First-principles data

Calculations on the aqueous cleavage of the Si-Cl bond of Si(OSiH3)3-Cl (a cluster model of SiO2 with leftover Cl) by F⁻ (microsolvated by 3 extra waters, 1 mol/L etchant, associative route) with LC-ωPBE-D3(BJ)/SMD//B3LYP-D4 (remark: this method missed its lab check; in ωB97M-V/SMD it lies below a neighboring minimum, so is no barrier from that side) yield a G(TS1) − G(separated reactants) for Si–F formation at 25 °C of 48.2 kJ mol⁻¹.
Calculations on an O atom (bonded to 2 Ga and 2 Zn; 2.97 Å from the defect) at an O vacancy holding two H (charge 0; as two H on metals; the missing O was bonded to 1 In, 1 Ga and 2 Zn; nearest metals Zn at 1.7 Å, Ga at 1.9 Å, Zn at 2.3 Å, In at 2.4 Å and Zn at 3.5 Å) in amorphous In-Ga-Zn oxide (In:Ga:Zn = 1:3:2) with HSE06 on r2SCAN geometries (remark: such values missed their lab check; a learned potential made the glass) yield a nuclear quadrupole coupling constant C_Q of ¹⁷O of -2.57 MHz.
With r2SCAN meta-GGA, we obtain for the (B(Si) + Sn(Si)) complex in low quartz (SiO2) (charge state -1) a net atomic charge from Bader analysis for one O atom 0.8 Å from the center of the defect of -1.34 e, a net atomic charge from Bader analysis for one O atom 1.9 Å from the center of the defect of -1.60 e, a net atomic charge from Bader analysis for one O atom 2.5 Å from the center of the defect of -1.60 e, a net Bader charge of one oxygen atom located 2.6 Å from the center of the defect, for the lower-valued of 2 kinds of site there of -1.59 e, a Bader charge on a single O atom at 2.6 Å from the defect centre, the higher of 2 distinct values there of -1.45 e and a net atomic charge from Bader analysis for one O atom 2.9 Å from the center of the defect of -1.45 e.
With r2SCAN meta-GGA, we obtain for an O atom (bonded to 1 In, 1 Ga and 1 Zn; 2.72 Å from the defect) at an O vacancy holding one H (charge +1; as H on metal; the missing O was bonded to 2 In and 1 Ga; nearest metals Ga at 1.8 Å, In at 2.3 Å, In at 2.4 Å, Ga at 3.3 Å and Zn at 3.4 Å) in low-density a-InGaZnO4 model with ρ = 4.75 g·cm⁻³ (remark: not checked against measurements; a learned potential made the glass; without the cell's charged background, about 0.2 eV higher per unit of positive charge; with the core hole its sign may differ) an initial-state contribution to the O 1s binding energy shift from the average over O atoms in the defect-free film of -0.15 eV and a ΔE_B(O 1s, initial state) with respect to the same site in the defect-free cell of 0.09 eV.
Calculations on the reaction Al(CH3)3(g) + RuO4(g) + 9/2 H2(g) → RuAl(s) + C2H6(g) + CH4(g) + 4 H2O(g) with rev-vdW-DF2 (remark: this method missed its lab check, putting depositions too far uphill) yield an electronic energy change of the reaction, ΔE of -8.96 eV, a Gibbs free energy of reaction at 200 °C and 1 bar partial pressure of each gas of -7.79 eV, a Gibbs free energy of reaction at 300 °C and 1 bar partial pressure of each gas of -7.73 eV and a Gibbs free energy of reaction at 400 °C and 1 bar partial pressure of each gas of -7.65 eV.
With r2SCAN+rVV10, we obtain for a surface Ru atom (bonded to 2 H and 9 Ru, and to C of the adsorbate; 0.1 Å above the adsorbate-free surface's top heavy atom; one of 2 alike) beside reacted CF (turned into CHF (with H from the slab, on Ru)) on Ru(0001) slab with H adatoms in threefold fcc sites at full monolayer coverage (areal coverage of 0.99 per square nanometer) (remark: other products may be lower) a shortest Ru–H bond length of 1.83 Å, a longest Ru-H bond distance of 1.84 Å, a d_min(Ru–Ru) of 2.59 Å, a maximum Ru–Ru bond length of 2.76 Å and a bond length between surface Ru and adsorbate C of 2.06 Å.
Calculations on TiO2:Si (rutile, 1 Si_Ti in 8 f.u.) (film orientation (110), coherent with IrO2 substrate, space group Cm (No. 8), ideal rutile basis with a ≤ b, single domain, temperature 0 K, constant strain) with DFT (PBEsol) (remark: the same calculation in r2SCAN+rVV10 missed its lab check; for one orientation of the dopants; the cell is polar, so this may be a frozen ferroelectric's response; r2SCAN+rVV10 missed a lab check of how strain shifts anatase's soft mode; undoped rutile TiO2 comes out much too soft) yield a through-thickness polarization induced by a 1 MV/cm field (polarity with the stronger response) of 5.31 μC/cm2 and an energy stored per unit volume at a through-thickness field of 1 MV/cm of the softer polarity of 2.64 J/cm³.
With r2SCAN meta-GGA, we obtain for S at the coincidence interface of Cu(111) with Ta-terminated trigonal Ta2N(0001) (substituting for Cu 0.7 Å from the interface plane, one solute atom per 0.72 nm², matched at 13:9 surface cells, rotated by 13.9°, Ta2N strained by -1.2% and -1.2%) (remark: not checked against measurements; an idealized interface, with no sites tried inside the Ta2N) an energy change on moving the solute from a substitutional site in bulk Cu to the segregation site of -0.87 eV.
Calculations on gaseous Ru(CO)(CNMe) (name: carbonyl(methyl isocyanide)ruthenium) with PBE0-D3(BJ)//ωB97X-D3(BJ) (remark: not checked against measurements; a ground state's spin is unsure) yield an ionization energy without geometry relaxation of 6.64 eV, an adiabatic IP of 6.34 eV, a VEA of 0.53 eV and an AEA of 0.93 eV.
With DFT-LDA, we obtain for polar orthorhombic (Pca21) Hf0.5Zr0.5O2 with Ga on 6.25% of the cation sites and F on 3.12% of the anion sites (stress-free, one quasi-random Hf15Zr15Ga2O62F2 cell, single domain, axis 1 the long one and 3 along the polarization as counted from fluorite) (remark: not checked against measurements) a C44 of 80 GPa, a C55 of 81 GPa and a C66 of 122 GPa.
With r2SCAN on r2SCAN+rVV10 geometries, we obtain for the reaction Si-N + HF → Si-F + H-N of one molecule with one Si-N bond in a-SiCN:H (21 at.% H, Si46N32C26H28) (one site chosen for a low TS energy: bond length 1.77 Å, Si under attack bound to 1 H and 3 N, departing N bound to 3 Si at 113° and 116° from the bond) (remark: not checked against measurements; the glass is a bond-switching model; this glass's gap and easiest reactions may be those of defects) a pre-reaction complex (PRC) formation energy from the free gas molecule and the empty glass host of -0.36 eV.
Calculations on one He atom in a-Si2N2O (transition state at the bottleneck of one cell, in a ring of 5 Si, 3 N and 2 O atoms, centered 1.58 Å from the nearest atom of the unperturbed glass, shortest contact He–O 1.99 Å) with r2SCAN+rVV10 (remark: a learned potential made the glass) yield a QTAIM charge of He of -0.05 e, a greatest distance moved by any atom of the glass of 0.42 Å and a glass deformation energy E_def of 0.37 eV.
Calculations on (Nd, H) co-doped rutile TiO2 (1 Ti-site Nd and 1 interstitial H in 8 f.u.) (most stable of the configurations considered, sp. gr. P1, a ≤ b (ideal rutile axes), single domain at 0 K, cell fixed at its stress-free shape and volume) with DFT-LDA (remark: the same calculation in r2SCAN+rVV10 missed its lab check; the rutile cell is partly reconstructed; the cell is polar, so this may be a frozen ferroelectric's response; undoped rutile TiO2 comes out much too soft) yield a differential permittivity along c averaged over fields from −1 to +1 MV/cm of 59.6, a field-induced polarization at 1 MV/cm along c (stiffer field polarity) of 5.12 μC/cm2, a stored energy per unit volume at 1 MV/cm applied along c in the stiffer sense of 2.54 J/cm³, a ΔP_c at 1 MV/cm (E ∥ c, softer sense) of 5.25 μC/cm2 and a stored energy density at 1 MV/cm along c (softer field polarity) of 2.62 J/cm³.
With transition-state theory on rev-vdW-DF2//r2SCAN+rVV10, we obtain for bis(cyclopentadienyl)ruthenium adsorbed on beta-Si3N4 (0001) with 6.0 OH and 6.0 NH groups per nm² (10 Pa gas pressure, 1.50 nm² cell) (remark: not checked against measurements; the slab has a lower form) a log10 θ_mol,eq (fractional, non-reactive) at 250 °C of -8.5.
Calculations on a suspended 5-cation-layer-thick membrane cut parallel to the (011) plane of polar orthorhombic HfO2 (Pmn2_1) (indices based on a 3.4 × 5.1 × 3.8 Å unit cell, +1.5% in-plane biaxial strain, no adsorbates) with one-shot HSE06 on r2SCAN+rVV10 orbitals and geometries (remark: not checked against measurements; includes the effect of the field from its faces' net charge) yield a (E_slab − N·E_bulk)/(2A), with E_bulk at the same strain as the slab of 1.211 J m-2 and an energy with respect to strain-free monoclinic bulk (P21/c) of 486.3 meV per cation.
Calculations on an In atom (bonded to 5 O and 1 H; to 6 O without the defect; 2.00 Å from the defect) at an O vacancy holding one H (charge +1; as H on metal; the missing O was bonded to 3 In; nearest metals In at 2.0 Å, In at 2.1 Å, In at 2.8 Å, In at 3.3 Å and In at 3.7 Å) in amorphous In-Zn oxide (In:Zn = 2:1) with r2SCAN meta-GGA (remark: not checked against measurements; a learned potential made the glass; without the cell's charged background, about 0.2 eV higher per unit of positive charge; with the core hole its sign may differ) yield an initial-state contribution to the In 1s binding energy shift from the average over In atoms in the defect-free film of 0.72 eV and a ΔE_B(In 1s, initial state) with respect to the same site in the defect-free cell of 0.34 eV.
With r2SCAN+rVV10//rev-vdW-DF2, we obtain for CH3CH2CH3_ad → CH3CH2CH2_ad + H_ad on PtSi (011) (Si-terminated, axes b < a < c) (remark: the same calculation in rev-vdW-DF2 missed its lab check) an energy barrier for the surface reaction from the adsorbed initial state of 1.10 eV and an apparent activation energy relative to the gas-phase reactant of 0.75 eV.
Calculations on the etch reaction 1/2 La2O3(s) + 3 HCOOH(g) → La(HCOO)3(g) + 1.5 H2O(g) of solid La2O3 (P-3m1) with ωB97M-V//r2SCAN+rVV10 (remark: only r2SCAN+rVV10 has a lab check's verdict) yield an energy of the overall reaction per atom removed of 0.20 eV.
With rev-vdW-DF2, we obtain for the reaction Al(CH3)3* → Al(CH3)2* + CH3* on Al/Ni-terminated NiAl(110) precovered with 3.2 CH2CHCH2 per nm² (simulation cell of 0.94 nm² in the surface plane) (remark: this method missed its lab check on clean surfaces' barriers; the saddle has no imaginary mode on a rigid slab; it binds differently on the clean surface) a transition-state energy relative to that on the clean surface, both referenced to the gas phase of 0.48 eV.
With HSE06 ΔSCF on r2SCAN+rVV10 geometries, we obtain for an O atom (in C2F3O2; bonded to C, and to Al of the surface) of reacted CF3COOH (split into C2F3O2 (on Al) and H (on O)) on clean α-Al2O3(0001) surface (areal coverage of 0.73 per square nanometer) (remark: not checked against measurements; other products may be lower) an O 1s core-electron binding energy shift (ΔCEBE) relative to O bound to C in an isolated CF3COOH molecule of -1.82 eV.
With r2SCAN+rVV10, we obtain for the reaction Hf(CH3CN)* + 4 F* → Hf vacancy + HfF4(CH3CN)(g) at a top Hf atom (originally bonded to 6 F) on HfF4(100) (1.52 nm² cell) (remark: not checked against measurements) a desorption energy of the volatile etch product of 4.51 eV.
With ωB97M-V//ωB97X-D3(BJ), we obtain for the gas-phase fragmentation [As(NH2)2]⁺ → [As(NH2)]⁺ + NH2 (remark: not checked against measurements) a 0 K dissociation energy of 3.96 eV.
Calculations on the 180° domain boundary on (11-20) in wurtzite Al0.833Lu0.167N (armchair IDB, one randomly generated alloy supercell, N = 240 sites) with r2SCAN on r2SCAN+rVV10 geometries (remark: not checked against measurements) yield a σ_DW of 255 mJ/m².
Calculations on dissociative electron capture by Co(C2H4) in the gas phase to form Co⁻ and C2H4 with r2SCAN-D4//ωB97X-D3(BJ) (remark: not checked against measurements; a ground state's spin is unsure) yield a minimum energy thermochemically required for the reaction at 0 K of 0.20 eV.